Computed values

Crystal  Symmetry  Case  Method  Remark  Result  measured
GaAlPt2Co2Mn2  P-4m2  (1,1) superlattice  PET-OMat-S (machine-learned potential)  -  enthalpy of formation -0.47 eV per atom  -
AlSnGaNi2  P2/m  (1,1) superlattice  DFT-PBEsol  -  volume 14.8 Å^3/atom  -
A15 Cr3Ge  -  -  DFT (r2SCAN)  -  unit-cell parameter a 4.547 Å; mass per unit volume 8.078 g/cm³; average nearest-neighbor distance ⟨d_NN⟩ 2.340 Å; avg. distance from Cr to its 14 NNs 2.642 Å  a = 4.625 Å (A15), density = 7.68 g/cm³ (cubic)
YbNi2As2  I4/mmm  -  hybrid DFT (HSE06)  -  near-Fermi-level density of states (DOS, window half-width ≈ 0.4 eV) 0.365 states/eV per atom  -
Pt3Ni3Cu2Rh2Ta2  R3m  (2,2) superlattice  PET-OMat-S (machine-learned potential)  -  enthalpy of formation -0.16 eV per atom  -
Pt4Fe2WMo  P4/mmm  (1,1) superlattice  DFT (r2SCAN)  -  volume 14.6 Å^3/atom  -
MnV2Zr  P4/mmm  -  DFT (r2SCAN)  -  enthalpy of formation 0.10 eV per atom  -
V3Ti  P4/nmm  -  DFT (r2SCAN)  -  near-Fermi-level density of states (DOS, window half-width ≈ 0.4 eV) 1.598 states/eV per atom  -
NaLiPbGeBr3Cl3  R3  2 + 2 superlattice  PBEsol+D3  doubtful: it includes the strain energy of another functional's geometry  enthalpy of formation -1.39 eV per atom  -
KRbFe4Se4  P4/mmm  (1,1) superlattice  hybrid DFT (HSE06)  -  calculated VBM–CBM gap 0.00 eV  -
AlTiB4  P6/mmm  (2,2) superlattice  AM05  -  enthalpy of formation -0.57 eV per atom  -
Ga4Se4TeS  Imm2  (1,1) superlattice  DFT (r2SCAN)  -  enthalpy of formation -0.66 eV per atom  -